Simulation summary

niobium disilicide (P6$_2$22), C in an interstitial position (C$_{\mathrm{i}}$) by GGA-PBEsol (remark: not checked against measurements) → ΔE$_f$ relative to the most stable C site (Si-rich limit set by E$_f$ = 0 for a native defect) 0.54 eV